Computed values

r2SCAN+U run on VCoMg14O16 (space group Pmmm, no. 47) finished: mean Mg on-site force constant = 186 N/m, mean Co on-site force constant = 201 N/m, mean V on-site force constant = 295 N/m, mean O on-site force constant = 196 N/m
r²SCAN run on epsilon-magnesium phosphate hydroxide finished: mean Mg on-site force constant = 179 N/m, mean H on-site force constant = 284 N/m, mean P on-site force constant = 1058 N/m, mean O on-site force constant = 367 N/m
r2SCAN+rVV10 run on K5Te3 (space group I4/m, no. 87) finished: mean K on-site force constant = 27 N/m, mean Te on-site force constant = 48 N/m
r2SCAN+rVV10 run on CdGdCsSe3 (space group Cmcm, no. 63) finished: mean Cs on-site force constant = 26 N/m, mean Gd on-site force constant = 106 N/m, mean Cd on-site force constant = 104 N/m, mean Se on-site force constant = 92 N/m
r2SCAN+rVV10 run on 1T-ZrSe2 (space group P-3m1) finished: mean Zr on-site force constant = 148 N/m, mean Se on-site force constant = 114 N/m
r²SCAN run on Ru4Cu3NaO12 (space group Im-3, no. 204) finished: mean Na on-site force constant = 35 N/m, mean Cu on-site force constant = 269 N/m, mean Ru on-site force constant = 423 N/m, mean O on-site force constant = 210 N/m
r²SCAN run on Na2Sb4O7 (space group C2/c, no. 15) finished: mean Na on-site force constant = 56 N/m, mean Sb on-site force constant = 315 N/m, mean O on-site force constant = 191 N/m
r2SCAN+U run on VRbOF3 (space group Pbam, no. 55) finished: mean Rb on-site force constant = 34 N/m, mean V on-site force constant = 568 N/m, mean O on-site force constant = 283 N/m, mean F on-site force constant = 123 N/m
r2SCAN+U run on IrGaMnO6 (space group C2/c, no. 15) finished: mean Mn on-site force constant = 226 N/m, mean Ga on-site force constant = 253 N/m, mean Ir on-site force constant = 732 N/m, mean O on-site force constant = 227 N/m
r2SCAN+U run on V2Ti2O7 (space group P1, no. 1) finished: mean Ti on-site force constant = 454 N/m, mean V on-site force constant = 298 N/m, mean O on-site force constant = 211 N/m
r²SCAN run on AgCu2RuF8 (space group P-1) finished: mean Ag on-site force constant = 82 N/m, mean Cu on-site force constant = 175 N/m, mean Ru on-site force constant = 539 N/m, mean F on-site force constant = 113 N/m
r²SCAN run on BaSiB2O6 (space group R-3, no. 148) finished: mean Ba on-site force constant = 103 N/m, mean Si on-site force constant = 452 N/m, mean B on-site force constant = 633 N/m, mean O on-site force constant = 373 N/m